At the AM05 level, In₅P₂AsSb₂ (F222) shows a theoretical gap between filled and empty levels of 0.000 eV.
According to DFT-PBEsol, a neutral P antisite on the Al site (P(Al)) (site 5 of 6) in Al₃N₂P (Cm) (36-site supercell) has a theoretical gap between filled and empty levels of 0.000 eV.
According to DFT-HSE06, Ir at the Al position (Ir(Al)) in trititanium aluminide (P6₃/mmc) (1 in every 6 substituted) has a theoretical gap between filled and empty levels of 0.000 eV.
According to DFT-HSE06, Lu at the Sn position (Lu(Sn)) in L12 Pd₃Sn (Pm3̄m) (Lu doping level: 12.5%) has a theoretical gap between filled and empty levels of 0.000 eV.
According to r²SCAN+rVV10, Fe substituting for Ta in double perovskite Sr2AlTaO6 (Fm-3m) (1 in 4) has a theoretical gap between filled and empty levels of 1.217 eV.
According to DFT-HSE06, a neutral Pb antisite on the Se site (Pb(Se)) (next to 2 Cd and 4 Sn) in PbCdSn₂Se₄ (Pmmm) (32-site supercell) has a theoretical gap between filled and empty levels of 0.000 eV.
According to DFT-PBEsol, N at the O position (N(O)) (2-fold site) in silver(I) arsenate (P1̄) (1 in every 16 substituted) (remark: doubtful: the moment doesn't fit the electron count, so bands are partly filled on this k-mesh) has a theoretical gap between filled and empty levels of 0.000 eV.
At the SOGGA11 level, Al at the Tl position (Al(Tl)) in Pd₂TlSe₃ (P3̄m1) (Al doping level: 16.7%) shows a theoretical gap between filled and empty levels of 0.000 eV.